First-principles data

formula  system  functional  remark  result
saddle-point configuration for an inward H hop at the Si-terminated Mo3Si(110) surface  1.5 H atoms/nm², between its most stable site on the surface and that up to 2.15 Å deep  rev-vdW-DF2  -  vibrational frequency of H in the fixed host (lower of two modes across the path) 1332 cm⁻¹; vibrational frequency of H in the fixed host (higher of two modes across the path) 1817 cm⁻¹
subsurface interstitial H in stepped Ir(211)  the most weakly bound atom of an adsorbed layer of 9.6 H atoms/nm² (7 per cell), with the others left on the surface, most stable site up to 2.15 Å deep  rev-vdW-DF2  -  vibrational frequency of H in the fixed host (lowest of three modes) 739 cm⁻¹; vibrational frequency of H in the fixed host (middle of three modes) 976 cm⁻¹; vibrational frequency of H in the fixed host (highest of three modes) 1084 cm⁻¹
the transition state for diffusion of H into the Pt(111) surface  2.1 H atoms/nm², between its most stable site on the surface and that up to 2.15 Å deep  rev-vdW-DF2  -  vibrational frequency of H in the fixed host (lower of two modes across the path) 208 cm⁻¹; vibrational frequency of H in the fixed host (higher of two modes across the path) 1187 cm⁻¹
added hydrogen atom in amorphous TaN  in one cell, at the most stable site, with nearby atoms Ta 1.86, Ta 1.92, N 2.23 Å away  r2SCAN  a learned potential made the glass  vibrational frequency of H in the fixed host (lowest of three modes) 846 cm⁻¹; vibrational frequency of H in the fixed host (middle of three modes) 1285 cm⁻¹; vibrational frequency of H in the fixed host (highest of three modes) 1554 cm⁻¹
an extra H atom in amorphous Pd80Si20  in one cell, at the most stable site, with nearby atoms Pd 1.75, Pd 1.90, Pd 2.04, Pd 2.19, Pd 2.23 Å away  r2SCAN  a learned potential made the glass  vibrational frequency of H in the fixed host (lowest of three modes) 337 cm⁻¹; vibrational frequency of H in the fixed host (middle of three modes) 600 cm⁻¹; vibrational frequency of H in the fixed host (highest of three modes) 936 cm⁻¹
interstitial hydrogen just below the Co/Si-terminated (100) surface of CoSi  1.3 H atoms/nm², most stable site 2.15 to 4.3 Å deep  rev-vdW-DF2  -  vibrational frequency of H in the fixed host (lowest of three modes) 990 cm⁻¹; vibrational frequency of H in the fixed host (middle of three modes) 1114 cm⁻¹; vibrational frequency of H in the fixed host (highest of three modes) 1228 cm⁻¹
transition state for diffusion of H into the Si-terminated C54-TiSi2(111) surface  axes a < b < c, the most weakly bound atom of an adsorbed layer of 10.3 H atoms/nm² (7 per cell), with the others left on the surface, between its most stable site on the surface and that up to 2.15 Å deep  rev-vdW-DF2  the clean surface is partly reconstructed; the layer reconstructs the surface, and other reconstructions may be lower  vibrational frequency of H in the fixed host (lower of two modes across the path) 1083 cm⁻¹; vibrational frequency of H in the fixed host (higher of two modes across the path) 1625 cm⁻¹
added hydrogen atom in amorphous Ti35Si22N43  in one cell, at the highest saddle of the easiest endless path, with nearby atoms Si 1.63, Si 1.82, N 2.33 Å away  r2SCAN  a learned potential made the glass; no mode is imaginary here, as the unstable one also moves the host  vibrational frequency of H in the fixed host (lowest of three modes) 555 cm⁻¹; vibrational frequency of H in the fixed host (middle of three modes) 814 cm⁻¹; vibrational frequency of H in the fixed host (highest of three modes) 1305 cm⁻¹
interstitial hydrogen just below the molybdenum (110) surface  1.8 H atoms/nm², most stable site up to 2.15 Å deep  rev-vdW-DF2  -  vibrational frequency of H in the fixed host (lowest of three modes) 943 cm⁻¹; vibrational frequency of H in the fixed host (middle of three modes) 1365 cm⁻¹; vibrational frequency of H in the fixed host (highest of three modes) 1509 cm⁻¹
atomic hydrogen on Ru(0001)  the most weakly bound atom of an adsorbed layer of 15.7 H atoms/nm² (9 per cell), with the others left on the surface, most stable site  rev-vdW-DF2  -  vibrational frequency of H in the fixed host (lowest of three modes) 837 cm⁻¹; vibrational frequency of H in the fixed host (middle of three modes) 840 cm⁻¹; vibrational frequency of H in the fixed host (highest of three modes) 1140 cm⁻¹
an extra H atom in amorphous Ti60Ni40  in one cell, at the most stable site, with nearby atoms Ti 1.88, Ti 1.90, Ti 1.92, Ti 1.93 Å away  r2SCAN  a learned potential made the glass  vibrational frequency of H in the fixed host (lowest of three modes) 1094 cm⁻¹; vibrational frequency of H in the fixed host (middle of three modes) 1213 cm⁻¹; vibrational frequency of H in the fixed host (highest of three modes) 1294 cm⁻¹
subsurface interstitial H under the Si-terminated CoSi2(111) surface  2.0 H atoms/nm², most stable site 2.58 to 5.16 Å deep  rev-vdW-DF2  -  vibrational frequency of H in the fixed host (lowest of three modes) 588 cm⁻¹; vibrational frequency of H in the fixed host (middle of three modes) 604 cm⁻¹; vibrational frequency of H in the fixed host (highest of three modes) 2016 cm⁻¹
atomic hydrogen on Rh(100)  1.7 H atoms/nm², most stable site  rev-vdW-DF2  -  vibrational frequency of H in the fixed host (lowest of three modes) 289 cm⁻¹; vibrational frequency of H in the fixed host (middle of three modes) 980 cm⁻¹; vibrational frequency of H in the fixed host (highest of three modes) 1291 cm⁻¹
H adsorbed on Al/Sc-terminated Al3Sc(111)  the most weakly bound atom of an adsorbed layer of 10.3 H atoms/nm² (9 per cell), with the others left on the surface, most stable site  rev-vdW-DF2  -  vibrational frequency of H in the fixed host (lowest of three modes) 507 cm⁻¹; vibrational frequency of H in the fixed host (middle of three modes) 860 cm⁻¹; vibrational frequency of H in the fixed host (highest of three modes) 983 cm⁻¹
the transition state for diffusion of H into the Al-terminated Al3Ti(110) surface  1.4 H atoms/nm², between its most stable site up to 2.15 Å deep and that 2.15 to 4.3 Å deep  rev-vdW-DF2  -  vibrational frequency of H in the fixed host (lower of two modes across the path) 1035 cm⁻¹; vibrational frequency of H in the fixed host (higher of two modes across the path) 1434 cm⁻¹
transition state for diffusion of H into the Ru/Si-terminated CsCl-type RuSi(110) surface  1.4 H atoms/nm², between its most stable site up to 2.15 Å deep and that 2.15 to 4.3 Å deep  rev-vdW-DF2  -  vibrational frequency of H in the fixed host (lower of two modes across the path) 1151 cm⁻¹; vibrational frequency of H in the fixed host (higher of two modes across the path) 1456 cm⁻¹